Within rev-vdW-DF2//r2SCAN+rVV10, the reaction Si2H6(g) → Si2H5* + H* (dissociative adsorption) at the two atoms of one dimer (bare Si and bare Si) on bare Si(001)-2×1 surface with one C atom buried just below the reaction site (2.36 nm² cell) (remark: not checked against measurements) is found to have a reactant adsorption energy (negative if bound) of -0.58 eV and an energy of the product relative to the separated reactants of -2.30 eV.
The etch step (*Si)3SiH + CF3(g) → (*Si)3Si• + CHF3(g) (CF3• taking H) on Si(111), with one H on each top Si atom (1.15 nm² cell) was studied in HSE06-D3(BJ)//r2SCAN+rVV10 with a CCSD(T) cluster correction (remark: not checked against measurements), where its E_ads of the reactant (negative if bound) equals -0.14 eV, its reaction energy ΔEr (free reactants → free products) equals -1.29 eV, its adsorbed product complex energy with respect to the isolated reactants equals -1.43 eV and its E_des of the gaseous product equals 0.13 eV.
Within HSE06-D3(BJ)//r2SCAN+rVV10 with a CCSD(T) cluster correction, the etch step (*O)3SiCl + HCl(g) → (*O)2SiCl2 + *OH (HCl breaking the Si-O back bond) on hydroxylated α-cristobalite SiO2(101) (4.9 OH/nm², single silanols) (1.63 nm² cell) (remark: not checked against measurements) is found to have an E_ads of the reactant (negative if bound) of -0.34 eV and an E(product) − E(separated reactants) of 1.02 eV.
Within RPBE//r2SCAN+rVV10, the etch step Cl2(g) → Cl (near the surface, with no covalent bond to it) + Cl (on a further Si), with none of the surface's bonds parted (the first reaction of Cl2 near the Si-Si back bond of (*Si)SiCl3; once the site has reacted with 2 Cl2) on Si0.5Ge0.5(100)-2×1 capped with one Cl per dimer atom (1.22 nm² cell) (remark: not checked against measurements; includes the strain of a crowded layer; one random arrangement of the alloy) is found to have a reactant adsorption energy before reaction (negative means binding) of 0.14 eV and an E(product) − E(separated reactants) of 1.70 eV.
The reaction O-Hf(NEtMe)3* + H2O → O-Hf(NEtMe)2(OH)* + HNEtMe (co-reactant's ligand exchange; following O-H* + Hf(NEtMe)4 → O-Hf(NEtMe)3* + HNEtMe; the grafted Hf is bonded to two O and one OH of the surface) on monoclinic HfO2(001) with a bridging hydroxyl coverage of 7.6 OH/nm² (1.06 nm² cell) was studied in RPBE//r2SCAN+rVV10 (remark: not checked against measurements), where its reactant adsorption energy (negative if bound) equals -0.26 eV, its net reaction energy including product desorption, from separated reactants to separated products equals -0.76 eV, its energy change from the separated reactants to the separated products, at the energetically preferred site found equals -2.13 eV, its product-complex energy relative to the separated reactants (products adsorbed, not yet desorbed) equals 0.08 eV and its energy required to desorb the gaseous product equals -0.84 eV.
The reaction BCl3(g) + H* → BCl2* + HCl(g) (exchange with a surface group; the two bonds swap partners) at a surface Ge atom on hydrogen-covered germanium (111) surface (1.25 nm² cell) was studied in r2SCAN+rVV10 (remark: not checked against measurements), where its reactant adsorption energy (negative if bound) equals -0.21 eV, its net reaction energy including product desorption, from separated reactants to separated products equals 0.55 eV, its product-complex energy relative to the separated reactants (products adsorbed, not yet desorbed) equals 0.38 eV and its energy required to desorb the gaseous product equals 0.16 eV.
Within rev-vdW-DF2//r2SCAN+rVV10, the ligand transfer F* + AlCl(CH3)2 → Cl* + AlF(CH3)2, which hands Cl to a top Zr atom (originally bonded to 6 F; already with 1 Cl in place of as many F) on β-ZrF4(100) slab (1.54 nm² cell) (remark: not checked against measurements) is found to have a reactant adsorption energy before reaction (negative means binding) of -1.44 eV, a reaction energy ΔE = E(separated products) − E(separated reactants) of 0.45 eV, a final-state energy before desorption, relative to the separated reactants of -1.31 eV, an E_des(product) of 1.76 eV and a ΔE_rxn (separated reactants → separated products, lowest-energy surface configuration found) of 0.33 eV.
The reaction HfCl4 → HfCl3* + Cl* (dissociative adsorption) on uncovered Pt(111) surface (1.07 nm² cell) was studied in r2SCAN+rVV10 (remark: not checked against measurements; its electronic state is in doubt), where its reactant adsorption energy (negative if bound) equals -2.00 eV and its energy of the product relative to the separated reactants equals -1.99 eV.
Within RPBE//r2SCAN+rVV10, the ligand transfer F* + AlCl3 → Cl* + AlFCl2, which hands Cl to a top Al atom (originally bonded to 3 O and 3 F) on fluorinated α-Al2O3(0001), with 15.3 F per nm² (1.37 nm² cell) (remark: not checked against measurements) is found to have a reactant adsorption energy before reaction (negative means binding) of 0.36 eV and a ΔE_rxn (separated reactants → separated products, lowest-energy surface configuration found) of 1.08 eV.
Within rev-vdW-DF2//r2SCAN+rVV10, the ligand transfer F* + HI → I* + HF, which hands I to a top Zn atom (originally bonded to 4 F and 1 O) on (10-10) surface of fluorinated wurtzite-type ZnO, 11.9 F atoms/nm² (1.34 nm² cell) (remark: not checked against measurements; the surface is metastable, as it has a lower form) is found to have a reactant adsorption energy before reaction (negative means binding) of -0.29 eV, a reaction energy ΔE = E(separated products) − E(separated reactants) of -0.78 eV, a final-state energy before desorption, relative to the separated reactants of -0.88 eV and an E_des(product) of 0.09 eV.
Within RPBE//r2SCAN+rVV10, the reaction SiH4(g) → SiH3* + H* (dissociative adsorption; SiH3 goes to the Ge atom and H to the Si atom) at the two atoms of one dimer (bare Si and bare Ge) on clean, fully strained Si0.75Ge0.25(001)-2×1, lattice-matched in plane to Si (strain −1.0%) (2.36 nm² cell) (remark: not checked against measurements; one random arrangement of the alloy) is found to have a reactant adsorption energy (negative if bound) of 0.17 eV and an energy of the product relative to the separated reactants of -1.24 eV.
The reaction Hf(NMe2)4 → Hf(NMe2)3* + NMe2* (dissociative adsorption) on uncovered GaAs(110) surface (1.35 nm² cell) was studied in rev-vdW-DF2//r2SCAN+rVV10 (remark: not checked against measurements), where its reactant adsorption energy (negative if bound) equals -1.46 eV, its energy of the product relative to the separated reactants equals -0.85 eV and its reaction energy ΔE, separated reactants → product, at the most favorable site found equals -1.16 eV.
Within HSE06-D3(BJ)//r2SCAN+rVV10, the reaction N-SiH2Cl* + NH3 → N-SiH2(NH2)* + HCl (co-reactant's ligand exchange; following N-H* + SiH2Cl2 → N-SiH2Cl* + HCl; the grafted Si is bonded to one NH of the surface) on β-Si3N4 (0001) surface with NH2 and NH densities of 6.0 and 6.0 nm⁻², respectively (1.50 nm² cell) (remark: not checked against measurements) is found to have a reactant adsorption energy (negative if bound) of -0.32 eV, a net reaction energy including product desorption, from separated reactants to separated products of 0.63 eV, a product-complex energy relative to the separated reactants (products adsorbed, not yet desorbed) of -0.01 eV and an energy required to desorb the gaseous product of 0.64 eV.
Within r2SCAN+rVV10, the etch step CH3Cl(g) → CH3 (on 3 Ru) + Cl (on 3 Ru) (CH3Cl breaking its C-Cl bond) on bare ruthenium (0001) facet (1.01 nm² cell) (remark: not checked against measurements) is found to have a reactant adsorption energy before reaction (negative means binding) of -0.79 eV and an E(product) − E(separated reactants) of -2.89 eV.
The reaction H2 → H* + H* (dissociative adsorption) on uncovered Co(0001) surface (0.84 nm² cell) was studied in rev-vdW-DF2//r2SCAN+rVV10 (remark: not checked against measurements), where its reactant adsorption energy (negative if bound) equals -0.27 eV and its energy of the product relative to the separated reactants equals -0.98 eV.
Within RPBE//r2SCAN+rVV10, the reaction OH* + EtSH → SEt* + H2O (surface group's replacement) on hydroxylated MgO(111) with 13.1 μ-OH per nm² (0.91 nm² cell) (remark: not checked against measurements) is found to have a reactant adsorption energy (negative if bound) of 0.21 eV.